First-principles data

We ran GGA-PBEsol on tetragonal Zn2TeSe in I-42d and found that its hole conductivity effective mass (directional harmonic mean) is 0.226 m_0.